Simulation summary

Crystal, Symmetry, System, Theory, Remark, Result
Cd₄SSe₂Te, #156, -, PET-OMat-S (machine-learned potential), -, heat of formation -0.57 eV atom⁻¹
YFO, #221, -, DFT (PBEsol), -, electronic density of states near the Fermi level (within about 0.2 eV) 0.490 states/eV per atom; spin polarization near the Fermi level -67.09 %; maximum spin magnetic moment on a single atom 2.315 Bohr magnetons
HgZn₃Te₄, #38, "uniaxially strained by -3% along [010], zero transverse strain", HSE06@PBE, -, theoretical E_g^dir 1.544 eV
HfRhGe, #189, (10-10)-plane biaxial strain: -1.5%, PET-OMat-S (machine-learned potential), -, elastic strain energy 6.046 meV per atom; ⟨σ_∥⟩ (tension positive) -4.114 GPa
delafossite ScCuO2, R-3m, +2.25% shear strain between [11-20] and [1-100], DFT (PBEsol), -, elastic strain energy 1.433 meV per atom; stress in shear 1.625 GPa
dhcp Al, P63/mmc, "+3% biaxial strain in the (0001) plane, other dimensions held", DFT (r2SCAN), -, electronic density of states near the Fermi level (within about 0.2 eV) 0.391 states/eV per atom; Fermi-surface average of v_F 13.50 10⁵ m/s; elastic strain energy 18.86 meV per atom; ⟨σ_∥⟩ (tension positive) 5.538 GPa
Cu2ReMoO6, R-3, -, MACE-MPA-0 (machine-learned potential), -, lowest zone-center optical phonon frequency (negative if imaginary) 88.72 cm-1
Ga₂PSb, #46, -, DFT (LDA), doubtful: it includes the strain energy of another functional's geometry, ΔE vs. R3m order -6.275 meV per atom
CuAu-ordered GaAlN2, P-4m2, -, DFT (PBE), -, G_VRH 110.8 GPa; aggregate Young's modulus Y (VRH) 276.5 GPa; second-order elastic constant C11 366.8 GPa; second-order elastic constant C12 43.13 GPa; second-order elastic constant C13 139.7 GPa
HfScAuGa, #216, -, PET-OMat-S (machine-learned potential), -, K_0 106 GPa
SnZr₂MoS₈, #156, -, rev-vdW-DF2, -, unit-cell parameter a 3.567 Å; lattice constant c 23.10 Å; calculated density 4.264 g cm⁻³; average nearest-neighbour interatomic distance 2.536 Å
ScGa₃O₆, #8, -, DFT (PBEsol), -, average nearest-neighbour interatomic distance 1.920 Å; b lattice parameter 3.049 Å; average of the 6 shortest interatomic distances from the Sc site 2.111 Å